{"formula": "Na2LiNdBi2", "sg": "P3m1", "xc": "r2SCAN+rVV10", "mean atomic volume [A^3/atom]": 26.9}
{"formula": "monoclinic Ba2NiH6", "sg": "C2/m, no. 12", "xc": "r2SCAN+rVV10", "pressure dependence of the mean index of refraction d⟨n⟩/dP [10⁻³ per GPa]": 25.78, "largest longitudinal-mode acousto-optic figure of merit [10⁻¹⁵ s³/kg]": 43.95, "largest Brillouin scattering figure of merit n⁷p²/ρv [10⁻⁹ m² s/kg]": 990.7}
{"formula": "CaMgTi2O6", "sg": "P42/nmc", "xc": "DFT (r2SCAN)", "theoretical minimum direct band gap [eV]": 2.80}
{"formula": "La3YSb2", "sg": "P-4m2", "xc": "DFT (r2SCAN)", "formation energy [eV/atom]": -1.01}
{"formula": "orthorhombic SeO2", "sg": "Pnma, no. 62", "xc": "hybrid DFT (HSE06)", "theoretical E_gap [eV]": 4.73}
{"formula": "anti-post-perovskite V3PN", "xc": "DFT (PBEsol)", "direction-averaged CLTE (PBEsol, full QHA, T = 300 K) [ppm/K]": 9.2, "proportion of the expansion from γ > 0 modes offset by γ < 0 modes at room temperature in PBEsol [%]": 0.0, "PBEsol magnitude of the mean linear thermal expansivity at room temperature [ppm/K]": 8.8}
{"formula": "In2Se3", "sg": "P31m", "xc": "hybrid DFT (HSE06)", "theoretical minimum direct band gap [eV]": 0.79, "experiment": "In2Se3 (phase not stated): smallest direct gap = 1.42 eV (direct)"}
{"formula": "tetragonal LaCoBN", "sg": "P4/nmm, no. 129", "xc": "DFT (r2SCAN)", "mass per unit volume [g/cm^3]": 7.24, "E_hull (compound itself excluded from the hull) [meV atom⁻¹]": 21, "crystal binding energy relative to isolated atoms [eV/atom]": 5.88, "N(EF) [per eV per atom]": 0.19}
{"formula": "WNiB2", "sg": "Pnma", "case": "(101) surface, no spin", "xc": "DFT (r2SCAN)", "surface energy σ [J m-2]": 2.88}
{"formula": "rhombohedral BaCeO3", "xc": "DFT (r2SCAN)", "formation energy [eV/atom]": -3.42, "experiment": "BaCeO3 (Pnma): formation enthalpy = -3.4959 eV/atom (298.15 K, calorimetry)"}
{"formula": "CsInSb", "sg": "P4/nmm", "xc": "r2SCAN+rVV10, from the Fermi surface", "average plasma frequency [eV]": 3.80}
{"formula": "tetragonal LiCa2Si2", "sg": "P4/mbm, no. 127", "xc": "DFT (r2SCAN)", "formation energy [eV/atom]": -0.43}
{"formula": "orthorhombic TlNbWO6", "sg": "Imma, no. 74", "xc": "DFT (r2SCAN)", "clamped-ion dielectric permittivity ε(∞)": 5.64, "min. optical phonon freq. (Γ point) [1/cm]": -171, "maximum phonon frequency ω_max at Γ (with NAC) [1/cm]": 961}
{"formula": "rhombohedral K2SrBe2H8", "sg": "R-3m, no. 166", "xc": "the Bethe-Salpeter equation (on r2SCAN's bands)", "first bright exciton's total oscillator strength [per nm³]": 7.36, "energy of the lowest singlet exciton relative to the lowest triplet [meV]": 298.9, "lowest bright exciton oscillator strength for optimally polarised light [per nm³]": 11.0, "Eb^BSE (lowest singlet exciton) [eV]": 1.193, "energy offset ΔE of the lowest optically bright exciton from the lowest singlet state [meV]": 0.000}
{"formula": "tetragonal CsInCl4", "sg": "P42/nmc, no. 137", "xc": "the Bethe-Salpeter equation (on r2SCAN's bands)", "first bright exciton's total oscillator strength [per nm³]": 0.27, "energy of the lowest singlet exciton relative to the lowest triplet [meV]": 304.2, "lowest bright exciton oscillator strength for optimally polarised light [per nm³]": 0.4, "Eb^BSE (lowest singlet exciton) [eV]": 1.628, "energy offset ΔE of the lowest optically bright exciton from the lowest singlet state [meV]": 50}
{"formula": "Li3CaC2", "sg": "P4/mmm", "xc": "DFT (PBEsol)", "formation energy [eV/atom]": 0.23}
{"formula": "ThIr2Si2", "sg": "I4/mmm", "xc": "DFT (r2SCAN)", "ρ(300 K) for 8 nm × 8 nm wire from r2SCAN [micro-ohm cm]": 21.1}
{"formula": "monoclinic K2ZrF6", "sg": "C2/c, no. 15", "xc": "r2SCAN, of the electrons alone, at long wavelengths", "refr. index": 1.500, "birefringence δ": 0.031, "experiment": "refractive index = 1.465 (monoclinic, at 589 nm, single value listed for a biaxial crystal)"}
{"formula": "orthorhombic CsKP3", "sg": "Fmmm, no. 69", "xc": "DFT (PBE)", "mean atomic volume [A^3/atom]": 32.6}
{"formula": "tetragonal TiTe", "sg": "P4/nmm, no. 129", "xc": "r2SCAN+rVV10", "net magnetization [μ_B/atom]": 0.00}
{"formula": "LaY2B6C3", "sg": "R-3m", "xc": "linear response in r2SCAN", "electron-phonon coupling constant λ": 0.46}
{"formula": "rhombohedral Cs2Sn2O3", "sg": "R-3m, no. 166", "xc": "DFT-LDA", "mass per unit volume [g/cm^3]": 5.43, "experiment": "Cs2Sn2O3 (orthorhombic, Pnma): density = 4.84 g/cm³"}
{"formula": "Rb2Pb2O3", "sg": "I213", "xc": "hybrid DFT (HSE06)", "theoretical E_gap [eV]": 2.54}
{"formula": "tetragonal MgTaCO", "sg": "P4/nmm, no. 129", "xc": "r2SCAN+rVV10, from the Fermi surface", "average plasma frequency [eV]": 5.14}
{"formula": "palladosilicide (Pd2Si)", "case": "wavelength: 633, thickness: 10", "xc": "DFT (r2SCAN)", "chroma": 5, "integrated solar absorptance A_sol of an optically flat surface [%]": 46, "visible light transmittance of a film 10 nm thick [%]": 21, "width of the photon-energy interval showing hyperbolic behaviour [eV]": 0.00, "difference in reflectivity between polarization directions at a wavelength of 633 nm [points]": 7}
{"formula": "cubic Ba2PbBiO6", "sg": "Fm-3m, no. 225", "xc": "DFT (r2SCAN)", "mass per unit volume [g/cm^3]": 8.04, "E_hull (compound itself excluded from the hull) [meV atom⁻¹]": 11, "crystal binding energy relative to isolated atoms [eV/atom]": 4.57, "N(EF) [per eV per atom]": 0.08}
{"formula": "tetragonal ScGa2Al3", "sg": "P4/mmm, no. 123", "case": "wavelength: 633, thickness: 10", "xc": "PBEsol, from the optical spectrum", "free-carrier plasma energy [eV]": 5.80}
{"formula": "triclinic BiTe2Br4", "sg": "P-1, no. 2", "xc": "r2SCAN+rVV10", "effective mass of electrons [m0]": 2.01}
{"formula": "alpha-FeO(OH)", "xc": "DFT (r2SCAN)", "mass per unit volume [g/cm^3]": 4.26, "E_hull (compound itself excluded from the hull) [meV atom⁻¹]": 2, "crystal binding energy relative to isolated atoms [eV/atom]": 4.62, "experiment": "density = 4.27 g/cm³ (goethite (α))"}
{"formula": "monoclinic K5ReO6", "sg": "C2/m, no. 12", "xc": "r2SCAN, of the electrons alone, at long wavelengths", "refr. index": 1.783, "birefringence δ": 0.025}
{"formula": "tetragonal Cs2CuHCl6", "sg": "I4/mmm, no. 139", "xc": "r2SCANh", "net magnetization [μ_B/atom]": 0.00}
{"formula": "trigonal NaLiCo2S4", "sg": "P-3m1, no. 164", "xc": "r2SCANh", "theoretical E_gap [eV]": 1.88}